Formula & Case & Theory & Remark & Result \\
\hline
Au(111) bonded to MnP-structured PtSi(210) & - & r2SCAN+rVV10 & - & work of interfacial separation per unit area 2.29 J m⁻²; work of adhesion (lesser of the work of separation and twice the metal surface energy) 2.29 J m⁻²; interfacial separation 1.70 Å \\
ScCu on β-Ga2O3(001) & - & r2SCAN meta-GGA & - & interfacial energy -3.78 J m⁻² \\
GaN channel with an amorphous Ta0.7La0.3O1.6N0.4 dielectric & - & r2SCAN with hybrid band edges & a learned potential made the glass & hole barrier height 0.12 eV \\
crystalline NbW in contact with amorphous HfO2, with 4.5 O/nm² at the interface & - & r2SCAN with HSE06 band edges & a learned potential made the glass; doubtful & Schottky barrier height for holes 3.783 eV \\
Zn substituting for Ga at the Al(001)/GaAs(001) interface, As-terminated & 1.56×10¹⁴ atoms/cm² & HSE06 hybrid DFT & an idealized interface; the same calculation in r2SCAN failed its lab check on Si and Ge & change in n-type Schottky barrier height (doped − undoped) 0.53 eV \\
P42/nmc ZrO2(100), distorted by relaxation, on P42/mnm RuO2(100) & - & r2SCAN+rVV10 & this method missed its lab check & bulk static dielectric constant of the film material along the film normal 65.0; optical dielectric constant of the film's bulk crystal along the film normal 5.29 \\
TiC/AlGaSb2(001) interface & - & r2SCAN with HSE06 band edges & this method failed a lab check: a barrier's change between two contacts on one III–V crystal; this method failed a lab check: a barrier's change between two nitrides or other such compounds on Si or Ge & Schottky barrier height for electrons 0.36 eV; Schottky barrier height for holes 0.49 eV \\
Ta3Ni in contact with amorphous ZrO2 & - & r2SCAN meta-GGA & a learned potential made the glass; this method failed a lab check: effective work function on HfO₂ & eWF 3.910 eV \\
Ir3Ta in contact with amorphous HfSiO4 & - & r2SCAN with HSE06 band edges & a learned potential made the glass; doubtful & Schottky barrier height for holes 4.03 eV \\
CdSnP2(110) deposited on ZnSnP2(110) & - & r2SCAN+rVV10 & - & interface separation work (W_sep) 1.79 J m⁻²; smallest atom-to-atom distance between the two slabs 2.37 Å; interfacial dipole -0.09 eV \\
crystalline Ta3Pt in contact with amorphous HfSiO4, with 2 O/nm² at the interface & - & r2SCAN meta-GGA & a learned potential made the glass & Φm,vac (separated metal slab) 4.698 eV; W_sep (unrelaxed) 2.598 J m⁻² \\
Pt3Lu in contact with amorphous HfO2 & - & r2SCAN meta-GGA & a learned potential made the glass & Φm,vac (separated metal slab) 3.853 eV; W_sep (unrelaxed) 2.335 J m⁻² \\
Pt3Ge(211) deposited on MgO(100) & - & r2SCAN+rVV10 & - & shortest nearest-neighbour distance across the interface 1.95 Å; interfacial dipole 1.79 eV \\
bilayer VBr2 & - & r2SCAN+rVV10 & - & separation work 0.206 J m⁻²; interlayer shear stiffness 11.3 GPa/nm; vertical separation Δz from the lower layer's top atom to the upper layer's bottom atom 3.220 Å \\
ML WS2 channel with an amorphous Si0.9Mg0.1O1.9 dielectric & - & dielectric-dependent PBE0 & a learned potential made the glass; this method failed its lab check & calculated electronic band gap of the insulating layer 8.866 eV \\
In in place of Si at the interface of TiSi(111) on Si(001) & 0.56×10¹⁴ per cm² & r2SCAN meta-GGA & a nearly equal site gives another shift; the reference site may not be converged; an idealized interface; this method failed its lab check & solute segregation energy ΔE_seg referenced to a bulk-like site in Si -1.28 eV; dopant energy at the interface relative to that in bulk TiSi -1.95 eV \\
BeTe(110)/CuInS2(110) heterojunction & - & r2SCAN+rVV10 with dielectric-dependent hybrid r2SCAN band edges & this method missed its lab check & conduction band offset of the film with respect to the substrate 1.86 eV \\
ML α-In2Se3 (octahedral In down) supported on Au(111) & - & r2SCAN+rVV10 & - & Wad (unrelaxed) 0.713 J m⁻²; interfacial spacing 2.588 Å; contact work function 5.176 eV; ΔE_vac on adding the sheet -1.286 eV \\
P4/mbm Hf3Ge2(110) on Cm AlGa3N4(010) [wurtzite (11-20)] & - & r2SCAN+rVV10 & this method failed a lab check: work of separation & interface separation energy 2.63 J m⁻² \\
ErSi on AlN(10-10) & - & r2SCAN with HSE06 band edges & this method failed its lab check; 4f levels left out & Schottky barrier height for electrons 2.32 eV; Schottky barrier height for holes 3.29 eV \\
P42/mnm IrO2(100) on C2/m TaSb2(001) & - & r2SCAN+rVV10 & - & interface separation energy 4.01 J m⁻²; shortest nearest-neighbour distance across the interface 1.91 Å; junction contact potential 2.42 eV \\
crystalline NbOs in contact with amorphous HfO2, with 2 O/nm² at the interface & - & r2SCAN meta-GGA & a learned potential made the glass & Φm,vac (separated metal slab) 4.715 eV; W_sep (unrelaxed) 3.571 J m⁻² \\
In0.75Ga0.25P/InAs heterojunction grown on InP(110) & - & HSE06 + spin-orbit coupling & - & conduction band offset of the second layer with respect to the first layer -0.331 eV; valence band offset of the first layer with respect to the second layer -0.556 eV; calculated Eg(first layer) 1.262 eV; calculated Eg(second layer) 0.375 eV \\
GaAs channel with an amorphous BeO dielectric & - & dielectric-dependent PBE0 & a learned potential made the glass; this method failed its lab check & calculated electronic band gap of the insulating layer 8.335 eV \\
S_Si at the 7-fold CoSi2/Si(001) interface & 1.69×10¹⁴ atoms/cm² & r2SCAN meta-GGA & another sort of site lies lower; the contact is strongly strained; a lone dopant may differ; an idealized interface; this method failed its lab check & total energy with the impurity replacing Si in the interior of Si minus that with it at the main interface site 1.12 eV; relative energy (Si site in the 7th atomic layer of Si vs. main interface site) 1.02 eV; energy at the substitutional site in the third Si atomic layer relative to the main interface site 0.30 eV; relative energy when substituting for Si in the first Si atomic layer (main interface site = 0) 0.00 eV; E_rel of the interface interstitial vs. the main interface site -0.29 eV; energy change on moving the impurity from the main interface site to the Co site in the first atomic layer of CoSi2 -0.04 eV \\
Ni3Sn4/H-terminated diamond(001) interface & - & r2SCAN with HSE06 band edges & this method failed its lab check & Schottky barrier height for electrons 4.94 eV; Schottky barrier height for holes 0.35 eV \\
Nb3S4(10-10) deposited on AgAlS2(101) & - & r2SCAN+rVV10 & this method failed a lab check: work of separation & interface separation energy 1.08 J m⁻² \\
Hf3Mo in contact with amorphous ZrO2 & - & r2SCAN meta-GGA & a learned potential made the glass & Φm,vac (separated metal slab) 3.568 eV; W_sep (unrelaxed) 4.218 J m⁻² \\
monolayer BiOCl on Au(111) & - & r2SCAN+rVV10 & - & Wad (unrelaxed) 0.376 J m⁻²; interfacial spacing 3.052 Å; contact work function 5.259 eV; ΔE_vac on adding the sheet -0.476 eV \\
crystalline Ti3MoC4 in contact with amorphous HfSiO4, with 7 O/nm² at the interface & - & r2SCAN meta-GGA & a learned potential made the glass; this method failed its lab check & eWF 4.384 eV \\
MoSi2/GaP(110) interface & - & r2SCAN meta-GGA & - & interfacial energy 1.87 J m⁻² \\
YOF(0001) deposited on Pt(100) & - & r2SCAN+rVV10 & this method missed its lab check & ion-clamped dielectric constant of the film perpendicular to its plane 3.11 \\